- BaSrTi2O6 (Fm-3m): DFT (LDA) (remark: doubtful: the cell and its end members may not have kept one structure) energy of mixing from SrTiO3 and BaTiO3 in the Pm-3m structure 7.015 meV/atom